Calculations on barium tin telluride (BaSnTe2) (space group R-3m, no. 166) with r2SCAN+rVV10 yield a calculated energy band gap of 1.53 eV.
With HSE06+D3, we obtain for CdOHCl (space group R-3m, no. 166) a magnetic moment of 0.00 Bohr magnetons per atom.
Calculations on the (110) surface of HgAl2SiAs4 (space group I-4) with r2SCAN+rVV10 (remark: may be polar) yield a surface formation energy of 0.84 J/m^2.
With r2SCAN+rVV10, we obtain for Ca3GeSe2S2 (space group Pmn2_1, no. 31) a magnetic moment of 0.00 Bohr magnetons per atom.
With r2SCAN, we obtain for Cs4Ga4TeSe7 (space group P1) a formation energy from the elements of -1.12 eV atom⁻¹.
Calculations on mercury cadmium beryllium telluride (Hg2CdBe3Te6) (space group I-42d, no. 122) with r2SCAN+rVV10 yield a density of 6.52 g/cc, an energy above the convex hull of competing phases of 15 meV atom⁻¹ and a crystal binding energy relative to isolated atoms of 2.81 eV atom⁻¹.
With r2SCANh, we obtain for Bi3Ge5BPoO18 (space group P1, no. 1) a volume of 14.0 A^3/atom.
Calculations on the (010) surface of RuIrSn8 (space group C222) with the study of adsorption in HSE06 (starting from r2SCAN's structures) yield a CH3 adsorption energy (HSE06) of 0.60 eV.